DFT-r2SCAN gives NaCu4S4 (space group P-3m1) a density of electronic states g(E) within roughly 0.4 eV on either side of the Fermi level of 0.257 states/eV per atom.
r2SCAN+SOC gives Sc2Au4ZnGa (space group R-3m) a density of electronic states g(E) within roughly 0.2 eV on either side of the Fermi level of 0.422 states/eV per atom.
DFT-HSE06 gives Cd2Hg4S5Te (space group P3) a cell volume per atom of 27.3 Å³ per atom.
HSE06+D3(BJ) predicts that Hg at the As position (HgAs) (site 1 of 2) in α-As2Se3 (on 1 of 16 sublattice sites) has a calculated largest Eg near the Fermi energy of 1.537 eV and a calculated occupied-unoccupied gap of 0.000 eV. Experimentally, undoped As2Se3 (P21/c) has a band gap of 1.85 eV.
DFT-PBEsol gives Hg at the Zn position (HgZn) (site 1 of 2) in Mg3CdZn2O6 (space group Pmm2) (on 1 of 8 sublattice sites) a substitution energy of 2.59 eV.
DFT-r2SCAN predicts that Ti3FeN (space group Cmcm) has a density of electronic states g(E) within roughly 0.2 eV on either side of the Fermi level of 0.604 states/eV per atom.
SCAN+rVV10 gives K3H2F (space group Immm) a hole effective mass mh* harmonically averaged over directions of 1.801 mₑ.
SOGGA predicts that the neutral Ta vacancy (VTa) (8-fold site) in Ta4Mn5Al (space group P4/mmm) (40-atom supercell) (remark: doubtful: the result may owe much to the strain of another method's geometry) has a M_tot per cell of 11.3 μ_B and a highest spin moment of any atom of 1.563 μ_B.
DFT-r2SCAN predicts that Ti at the Bi position (TiBi) in Bi2Si3O9 (space group P63/m) (on 1 of 4 sublattice sites) has a M_tot per cell of 0.999 μ_B and a highest spin moment of any atom of 0.839 μ_B.
DFT-PBEsol predicts that Y5Bi4Te (space group I4/m) has a density of electronic states g(E) within roughly 0.2 eV on either side of the Fermi level of 0.225 states/eV per atom, a Hill shear modulus of 35.03 GPa, a VRH Young's modulus of 88.31 GPa, a C11 of 135.7 GPa, a C12 of 32.50 GPa and a C13 of 15.39 GPa.
TM predicts that neutral interstitial H (H_i) in CsTe2O6 (space group Fd-3m) (36-atom supercell, referenced to the pure elements) (remark: doubtful: it includes the strain energy of another functional's geometry) has an energy of formation of 0.08 eV.
DFT-HSE06 predicts that the neutral Te vacancy (VTe) (site 3 of 3) in Cu2GeTe3 (space group Cc) (36-atom supercell) has a density of electronic states g(E) within roughly 0.4 eV on either side of the Fermi level of 0.058 states/eV per atom.